{"compound": "ErNbRuOs intermetallic", "space_group": "#216", "method": "DFT (r2SCAN)", "remark": "4f levels left out", "computed band gap [eV]": 0.0}
{"compound": "cesium rubidium oxide (Cs8Rb3O4)", "space_group": "#164", "method": "DFT (r2SCAN)", "least plasma energy over polarisations [eV]": 0.38, "ratio of the second-greatest to the greatest of the three principal plasma energies": 1, "share of sunlight that a flat surface absorbs [%]": 74, "transmittance of daylight through a film 10 nm thick [%]": 83, "plasmonic quality −ε1/ε2 at 633 nm": 0.00, "reflectance at 633 nm [%]": 21}
{"compound": "pyrite-type CdSe2", "space_group": "#205", "system": "temperature: 600, bands: hse06, carriers: electrons, doping: 19", "method": "phonons at Γ and the response to a field (r2SCAN+rVV10)", "static permittivity, as AMSET was given it": 15.5, "polar phonon's effective energy [meV]": 18}
{"compound": "Hg(IO3)2", "space_group": "P21", "method": "r2SCAN+rVV10", "bulk modulus [GPa]": 37}
{"compound": "Cu3TiTa3O11", "space_group": "C2", "method": "DFT (r2SCAN)", "bulk modulus [GPa]": 203}
{"compound": "MAX-phase Ti2GaN", "system": "spin-orbit: if heavy", "method": "DFT (r2SCAN)", "resistivity at 300 K of a square wire 8 nm wide in r2SCAN, with any correction for spin-orbit coupling [μΩ cm]": 33.6}
{"compound": "chromium titanium vanadium oxide (CrTi2V2O8)", "space_group": "#1", "method": "r2SCAN+U", "remark": "the magnetic order is undecided", "largest atomic moment [μB]": 2.38, "magnetisation [T]": 0.17, "lead of parallel spins over the best other order [meV per magnetic atom]": -13}
{"compound": "Na2Si2O5", "space_group": "#4", "method": "DFT (r2SCAN)", "remark": "without LO-TO splitting", "highest zone-center phonon frequency [cm-1]": 1144}